Simulation summary

According to DFT (r2SCAN), monocalcium dialuminate (space group C2/c, #15) has an rms displacement of Ca along the a axis at 298 K of 0.089 angstrom, an rms displacement u_rms of Ca along [010] at T = 298 K of 0.086 angstrom, an rms displacement of Ca along c at 298 K of 0.081 angstrom, an rms displacement of Al along the a axis at 298 K of 0.072 angstrom, an rms displacement u_rms of Al along [010] at T = 298 K of 0.069 angstrom and an rms displacement of Al along c at 298 K of 0.071 angstrom.
According to DFT (r2SCAN), AlRu2Y2 (space group Immm, #71) has an rms displacement of Al along the a axis at 298 K of 0.084 angstrom, an rms displacement u_rms of Al along [010] at T = 298 K of 0.100 angstrom and an rms displacement of Al along c at 298 K of 0.092 angstrom.
According to r2SCAN+rVV10, Tl2CS3 (space group C2/c) has an rms displacement of S along the a axis at 298 K of 0.191 angstrom, an rms displacement u_rms of S along [010] at T = 298 K of 0.161 angstrom and an rms displacement of S along c at 298 K of 0.170 angstrom.
At the r2SCAN+U level, NiAu2GaO6 (space group C2/c) shows an rms displacement of Ga along the a axis at 298 K of 0.067 angstrom, an rms displacement u_rms of Ga along [010] at T = 298 K of 0.072 angstrom, an rms displacement of Ga along c at 298 K of 0.073 angstrom, an rms displacement of O along the a axis at 298 K of 0.070 angstrom, an rms displacement u_rms of O along [010] at T = 298 K of 0.073 angstrom and an rms displacement of O along c at 298 K of 0.090 angstrom.
At the r2SCAN+rVV10 level, SnGeTe3 (space group P-31m) shows an rms displacement of Sn along c at 298 K of 0.168 angstrom, a u_rms of Sn perpendicular to c at 298 K of 0.123 angstrom, an rms displacement of Ge along c at 298 K of 0.138 angstrom, a u_rms of Ge perpendicular to c at 298 K of 0.114 angstrom, an rms displacement of Te along c at 298 K of 0.141 angstrom and a u_rms of Te perpendicular to c at 298 K of 0.129 angstrom.
According to r2SCAN+U, iron monouranate (space group Pca2_1, #29) has an rms displacement of O along the a axis at 298 K of 0.087 angstrom, an rms displacement u_rms of O along [010] at T = 298 K of 0.091 angstrom and an rms displacement of O along c at 298 K of 0.091 angstrom.
At the DFT (r2SCAN) level, La6O8Se (space group R-3, #148) shows an rms displacement of La along c at 298 K of 0.091 angstrom, a u_rms of La perpendicular to c at 298 K of 0.082 angstrom, an rms displacement of O along c at 298 K of 0.128 angstrom, a u_rms of O perpendicular to c at 298 K of 0.104 angstrom, an rms displacement of Se along c at 298 K of 0.075 angstrom and a u_rms of Se perpendicular to c at 298 K of 0.079 angstrom.
At the DFT (r2SCAN) level, In2NiY (space group Cmcm, #63) shows an rms displacement of In along the a axis at 298 K of 0.087 angstrom, an rms displacement u_rms of In along [010] at T = 298 K of 0.089 angstrom and an rms displacement of In along c at 298 K of 0.079 angstrom.
According to r2SCAN+rVV10, Ag2Fr2Se4Zr (space group C222, #21) has an rms displacement of Fr along the a axis at 298 K of 0.159 angstrom, an rms displacement u_rms of Fr along [010] at T = 298 K of 0.158 angstrom, an rms displacement of Fr along c at 298 K of 0.145 angstrom, an rms displacement of Ag along the a axis at 298 K of 0.148 angstrom, an rms displacement u_rms of Ag along [010] at T = 298 K of 0.166 angstrom and an rms displacement of Ag along c at 298 K of 0.146 angstrom.
At the r2SCAN+rVV10 level, FeTaTe3 (space group P21/m) shows an rms displacement of Fe along the a axis at 298 K of 0.109 angstrom, an rms displacement u_rms of Fe along [010] at T = 298 K of 0.101 angstrom, an rms displacement of Fe along c at 298 K of 0.093 angstrom, an rms displacement of Ta along the a axis at 298 K of 0.097 angstrom, an rms displacement u_rms of Ta along [010] at T = 298 K of 0.089 angstrom and an rms displacement of Ta along c at 298 K of 0.081 angstrom.
According to r2SCAN+U, O3ScV (space group R-3, #148) has an rms displacement of Sc along c at 298 K of 0.065 angstrom, a u_rms of Sc perpendicular to c at 298 K of 0.064 angstrom, an rms displacement of V along c at 298 K of 0.062 angstrom, a u_rms of V perpendicular to c at 298 K of 0.059 angstrom, an rms displacement of O along c at 298 K of 0.076 angstrom and a u_rms of O perpendicular to c at 298 K of 0.072 angstrom.
According to DFT (r2SCAN), Li4FeN2 (space group P-1) has an rms displacement of N along the a axis at 298 K of 0.110 angstrom, an rms displacement u_rms of N along [010] at T = 298 K of 0.110 angstrom and an rms displacement of N along c at 298 K of 0.088 angstrom.
According to DFT (r2SCAN), BaLa2O5Zn (space group I4/mcm, #140) has an rms displacement of O along c at 298 K of 0.094 angstrom and a u_rms of O perpendicular to c at 298 K of 0.104 angstrom.
At the r2SCAN+U level, CsF4V (space group P2/c, #13) shows an rms displacement of Cs along the a axis at 298 K of 0.123 angstrom, an rms displacement u_rms of Cs along [010] at T = 298 K of 0.158 angstrom, an rms displacement of Cs along c at 298 K of 0.122 angstrom, an rms displacement of V along the a axis at 298 K of 0.077 angstrom, an rms displacement u_rms of V along [010] at T = 298 K of 0.091 angstrom and an rms displacement of V along c at 298 K of 0.077 angstrom.
According to r2SCAN+U, Ba2H6MnO6 (space group P2_1/c, #14) has an rms displacement of Ba along the a axis at 298 K of 0.112 angstrom, an rms displacement u_rms of Ba along [010] at T = 298 K of 0.109 angstrom, an rms displacement of Ba along c at 298 K of 0.109 angstrom, an rms displacement of Mn along the a axis at 298 K of 0.110 angstrom, an rms displacement u_rms of Mn along [010] at T = 298 K of 0.109 angstrom and an rms displacement of Mn along c at 298 K of 0.105 angstrom.
At the r2SCAN+rVV10 level, K5Te3 (space group I4/m, #87) shows an rms displacement of K along c at 298 K of 0.167 angstrom, a u_rms of K perpendicular to c at 298 K of 0.158 angstrom, an rms displacement of Te along c at 298 K of 0.138 angstrom and a u_rms of Te perpendicular to c at 298 K of 0.143 angstrom.